DFT results

Task: estimate the r²SCAN+D3(BJ) result for a sheet of RuI3 (space group P-31m) (1 layer).
Answer: near-Fermi-level density of states (DOS, window half-width ≈ 0.2 eV) 0.547 states/eV per atom, spin polarization ratio near the Fermi energy -98.56 % and maximum site-projected spin moment 0.684 Bohr magnetons

Q: What does GGA-PBEsol give for a film, in (010) orientation, of Ce2Ru2Al (about 10 Å thick)?
A: The cell parameter a is 5.829 Å, the unit-cell edge length b is 6.780 Å, the mean NN distance is 2.545 Å and the thickness between the outermost atoms is 8.332 Å.

Task: estimate the r²SCAN result for monoclinic Fe3Co3Pt2Ni2 (space group No. 6).
Answer: near-Fermi-level density of states (DOS, window half-width ≈ 0.4 eV) 0.643 states/eV per atom, spin polarization ratio near the Fermi energy -60.47 % and maximum site-projected spin moment 3.017 Bohr magnetons

Q: What does GGA-PBEsol give for CoPdSn2 (space group P-3m1)?
A: The V/N is 18 Å^3/atom.

Task: estimate the r²SCAN result for Mo substituting for Si in Mg2SiO4 (space group Cmc21) (1 in 6) (remark: doubtful: two programs disagree under PBEsol).
Answer: maximum site-projected spin moment 1.150 Bohr magnetons

Q: What does HSE03+SOC give for the (110) surface of Sc3Ir2Cu (space group P4/mmm) (4.4 Å film)?
A: The electron work function is 3.6 eV.

Task: estimate the r²SCAN+D3(BJ) result for monoclinic ordered PtSSe0.5Te0.5 (space group No. 8).
Answer: near-Fermi-level density of states (DOS, window half-width ≈ 0.4 eV) 0.186 states/eV per atom

Q: What does GGA-PBEsol give for tetragonal NbNi (space group No. 129)?
A: The V/N is 14 Å^3/atom.

Task: estimate the SOGGA11 result for Mo substituting for Ru (MoRu) (site 1 of 2) in rhombohedral Ba4LaRu3O12 (space group No. 166) (1 in 6) (remark: not the ground state).
Answer: near-Fermi-level density of states (DOS, window half-width ≈ 0.4 eV) 0.421 states/eV per atom, spin polarization ratio near the Fermi energy -41.02 %, total magnetization of the cell 7.445 Bohr magnetons and maximum site-projected spin moment 1.170 Bohr magnetons

Q: What does MACE-MPA-0 (machine-learned potential) give for a neutral vacant Mo site (VMo) (next to 3 C and 3 N) in hexagonal NbMo3C2N2 (space group No. 187) (32-atom cell, from the pure elements)?
A: The formation enthalpy is 2.1 eV.

Task: estimate the r²SCAN result for neutral antisite Zn on the La sublattice (ZnLa) in tetragonal La2Pt4Zn3Al (space group No. 115) (30-atom cell, from the pure elements).
Answer: formation enthalpy 3.2 eV

Q: What does vdW-DF2 give for monoclinic Mg4La4N4S3O (space group No. 8)?
A: The conduction-band effective mass is 0.45 m_0.

Task: estimate the r²SCAN result for MnFeNi6 (space group P4/mmm).
Answer: ΔHf -0.2 eV/atom

Q: What does r²SCAN give for substitutional sodium on the cobalt site in L12 TaCo<sub>3</sub> (space group No. 221) (1 in 24)?
A: The spin polarization ratio near the Fermi energy is -64.50 %, the total magnetization of the cell is 12.42 Bohr magnetons and the maximum site-projected spin moment is 1.012 Bohr magnetons.

Q: What does r²SCAN give for the orthorhombic La2GaTe (001) surface (space group No. 63) (4.4 Å film)?
A: The near-Fermi-level density of states (DOS, window half-width ≈ 0.2 eV) is 0.578 states/eV per atom.

Q: What does r²SCAN+rVV10 give for monoclinic ordered PdSe0.5S1.5 (space group No. 7)?
A: The mean layer spacing is 7.619 Å.